Computed values

When antiperovskite Li3OBr in Pm-3m (temperature: 300) is calculated with GGA-PBEsol, the κ_L in the highest-conductivity direction (BTE, PBEsol, 300 K) is 5.09 W/m-K, the directionally averaged isotopically pure lattice thermal conductivity κ_lat at room temperature from the Boltzmann transport equation with the PBEsol functional is 5.18 W/m-K, the proportion of heat-carrying phonon scattering caused by 4-phonon interactions at room temperature (Peierls-Boltzmann equation, DFT-PBEsol) is 15.0 %, the Λ_50 (PBEsol phonon BTE, 300 K) is 23.8 nm, the lattice thermal conductivity along the a axis at room temperature from the Boltzmann transport equation with the PBEsol functional is 5.09 W/m-K and the PBEsol phonon thermal conductivity in the b direction at room temperature from Boltzmann transport theory is 5.09 W/m-K.
We ran GGA-PBEsol on L21 Fe2TiSi (temperature: 300) and found that its κ_L in the highest-conductivity direction (BTE, PBEsol, 300 K) is 62.85 W/m-K, its directionally averaged isotopically pure lattice thermal conductivity κ_lat at room temperature from the Boltzmann transport equation with the PBEsol functional is 76.28 W/m-K, its proportion of heat-carrying phonon scattering caused by 4-phonon interactions at room temperature (Peierls-Boltzmann equation, DFT-PBEsol) is 7.3 %, its Λ_50 (PBEsol phonon BTE, 300 K) is 41.6 nm, its lattice thermal conductivity along the a axis at room temperature from the Boltzmann transport equation with the PBEsol functional is 62.85 W/m-K and its PBEsol phonon thermal conductivity in the b direction at room temperature from Boltzmann transport theory is 62.85 W/m-K.